Computed values

1. ordered W<sub>0.5</sub>Mo<sub>0.5</sub>O<sub>3</sub>, two-dimensional crystal: DFT-PBE theoretical direct band gap 2.169 eV